DFT results

formula, space group, system, functional, remark, spin polarisation near the Fermi level [%], net spin moment of the cell [μB]
Ti2RhCo5, "I4/mmm, No. 139", "manganese on the cobalt site (next to 8 Co and 4 Ti), 1 in 20", DFT (PBEsol), doubtful, -3.52, 4.164